KFeF4 (Cmc2_1, No. 36) by r2SCAN => ρ_calc 3.20 g cm⁻³, signed distance to the hull of all other phases (positive above) 14 meV per atom, E_coh per atom 4.32 eV per atom
Cs2Mn7As4Te2 (Pmm2, No. 25) by r2SCAN+rVV10 => ρ_calc 5.18 g cm⁻³, E_coh per atom 3.51 eV per atom
CuPO3 (I-4m2) by PBE => ρ_calc 1.95 g cm⁻³, E_coh per atom 4.82 eV per atom
MnO(OH) (P1, No. 1) by r2SCAN+U+rVV10 => ρ_calc 3.96 g cm⁻³; vs measured: MnO(OH) (manganite (γ), P21/c): density = 4.3 g/cm³
Pd2InBi (P4/mmm) by r2SCAN => ρ_calc 11.41 g cm⁻³, E_coh per atom 3.58 eV per atom, DOS at the Fermi level 0.39 per eV per atom
Nb9Se (C2/m, No. 12) by r2SCAN+rVV10 => ρ_calc 8.53 g cm⁻³, signed distance to the hull of all other phases (positive above) 39 meV per atom, E_coh per atom 6.52 eV per atom, DOS at the Fermi level 0.84 per eV per atom
Sm2O3 (P63) by r2SCAN => ρ_calc 6.84 g cm⁻³; vs measured: Sm2O3 (phase not stated): density = 7.43 g/cm³ (approximate)
BaC2O5 (P2/c) by r2SCAN => ρ_calc 3.52 g cm⁻³, signed distance to the hull of all other phases (positive above) 75 meV per atom, E_coh per atom 5.90 eV per atom
Fe3(HPO4)2(OH)5·2H2O (Cm, No. 8) by r2SCAN+U+rVV10 => ρ_calc 2.98 g cm⁻³
KPtBi (P6_3/mmc, No. 194), NSP calculation by HSE06 => ρ_calc 7.47 g cm⁻³
Heusler LiAg2Sn (Fm-3m) by PBE => ρ_calc 7.59 g cm⁻³, signed distance to the hull of all other phases (positive above) -32 meV per atom, E_coh per atom 2.69 eV per atom, DOS at the Fermi level 0.24 per eV per atom
Al3O4F (Cmcm) by r2SCAN => ρ_calc 3.36 g cm⁻³, signed distance to the hull of all other phases (positive above) 117 meV per atom, E_coh per atom 6.16 eV per atom
Ba2BiF (P2_1/c, No. 14) by r2SCAN => ρ_calc 5.82 g cm⁻³, signed distance to the hull of all other phases (positive above) 77 meV per atom, E_coh per atom 4.06 eV per atom
KCuScSe3 (Cmcm, No. 63) by r2SCAN => ρ_calc 4.35 g cm⁻³, signed distance to the hull of all other phases (positive above) 21 meV per atom, E_coh per atom 4.02 eV per atom, DOS at the Fermi level 0.67 per eV per atom
LiCaAs (P6_3/mmc, No. 194) by PBE => ρ_calc 3.23 g cm⁻³, signed distance to the hull of all other phases (positive above) 27 meV per atom, E_coh per atom 3.20 eV per atom
LiLuO2 (P3m1, No. 156) by r2SCAN => ρ_calc 7.10 g cm⁻³, signed distance to the hull of all other phases (positive above) 59 meV per atom, E_coh per atom 5.98 eV per atom